- alpha-AgAlO2, at 1.5 GPa: r2SCAN ΔV/V -0.841 %
- Pt2Se6Ti (space group P-3m1), at 4 GPa: r2SCAN+D3(BJ) ΔV/V -8.090 %
- Al3BP3Sb (space group P3m1), at 2 GPa: PBEsol ΔV/V -2.355 %
- GeSi2 (space group P-3m1), at 2 GPa: r2SCAN ΔV/V -2.119 %
- CsH2I4K (space group I422), at 1.5 GPa: HSE06 ΔV/V -12.78 %
- In2N4ScY (space group R-3m), at 15 GPa: PBEsol ΔV/V -6.766 %
- Co2P2Zr (space group P-3m1), at 1.5 GPa: r2SCAN ΔV/V -0.788 %
- PbSnSSe (space group R3m), at 1.5 GPa: r2SCAN ΔV/V -3.125 %
- Mg5O6Zn (space group P-4m2), at 1.5 GPa: r2SCAN ΔV/V -1.362 %
- Al2As3Ga (space group I-4m2), at 1 GPa: r2SCAN ΔV/V -1.281 %
- SSeZn2 (space group P3m1), at 1 GPa: r2SCAN ΔV/V -1.359 %
- Ga5In3S3Se5 (space group P3m1), at 4 GPa: r2SCAN+D3(BJ) ΔV/V -9.210 %
- Ba2O6SbTl (space group I4/m), at 12 GPa: HSE06 ΔV/V -7.123 %
- Mn4Fe2GeSi (space group P-4m2), at 16 GPa: r2SCAN (remark: doubtful) ΔV/V -9.618 %
- GeSi3 (space group P-4m2), at 3 GPa: PBEsol ΔV/V -3.130 %
- GaLa4Mg3 (space group R-3m), at 3 GPa: r2SCAN ΔV/V -6.843 %
- 4H-CSi, at 5 GPa: r2SCAN ΔV/V -2.088 %
- InAl2N3 (space group P3m1), at 1.5 GPa: r2SCAN ΔV/V -0.814 %
- SiGe (space group R3), at 2.5 GPa: r2SCAN ΔV/V -2.912 %
- Ir2VZn (space group P4/mmm), at 8 GPa: r2SCAN ΔV/V -2.990 %
- ClOYb (space group R-3m), at 2 GPa: r2SCAN+D3(BJ) ΔV/V -4.011 %
- Al2BGaN4 (space group I-4), at 6 GPa: r2SCAN ΔV/V -2.359 %
- 1T-Se2Sn (space group P-3m1), at 4 GPa: r2SCAN+D3(BJ) ΔV/V -9.475 %
- LuBiO3 (space group R-3), at 4 GPa: r2SCAN ΔV/V -4.095 %
- ClF4NO (space group I4cm), at 3 GPa: r2SCAN+D3(BJ) ΔV/V -9.591 %
- La6MoO12 (space group R-3), at 8 GPa: r2SCAN ΔV/V -5.275 %
- Cu3Hf2Rh (space group P4mm), at 16 GPa: r2SCAN ΔV/V -8.019 %
- HfSe2 (space group R-3m), at 2 GPa: r2SCAN+D3(BJ) ΔV/V -5.297 %
- N2SiZn (space group R3m), at 6 GPa: r2SCAN ΔV/V -2.939 %
- Rb2PdF5 (space group P4/mmm), at 2.5 GPa: r2SCAN ΔV/V -8.924 %
- Se2Te (space group C2), at 2 GPa: r2SCAN+D3(BJ) ΔV/V -8.452 %
- Bi2O6W (space group Aea2), at 2 GPa: r2SCAN ΔV/V -2.615 %